Within DFT (PBEsol), CaPbTi2O6 (Pmm2) is found to have a static permittivity of 28.4. Measurements on Ca0.50Pb0.50TiO3 (alloy) find a static permittivity of 525 (298 K, approximate, ~80 nm thick polycrystalline film). Within rVV10, an atomically thin sheet of GeSb2Se4 (R3m) (1 layer) (remark: doubtful) is found to have a work function of 5.83 eV.